Calculated properties

- RbNa3S2 (space group C2/m): DFT-HSE06 calculated band gap 2.89 eV
- CaMn6AlGe5 (space group Cm): DFT-r2SCAN intraband plasma frequency 1.84 eV, rms Fermi velocity ⟨v_F²⟩^(1/2) 2.31 ×10⁵ m/s, bulk resistivity × electron mean free path 36.0 ×10⁻¹⁶ Ω m², lowest plasma frequency ω_p 1.36 eV, Drude plasma energy (maximum over directions) 2.25 eV, product of resistivity and electron mean free path along the most favourable axis 23.4 ×10⁻¹⁶ Ω m²